Calculated properties

r2SCAN+D3(BJ) run on MgGa2SiN4 [I-42m], at 3 GPa finished: mean atomic volume = 10.7 Å3/atom
hybrid DFT (HSE06) run on Hf2WIn [P4/mmm] finished: calculated energy band gap = 0.00 eV
HLE16 run on AgZnAsO4 [I-4], biaxially strained by -0.75% in the (001) plane finished: one-third of the trace of the high-frequency dielectric tensor = 2.738, long-wavelength refractive index n∞ averaged over polarisation directions = 1.655
LAK run on LaScTa2O8 [C2] (remark: doubtful: it includes the strain energy of another functional's geometry) finished: formation energy from the elements = -3.53 eV/atom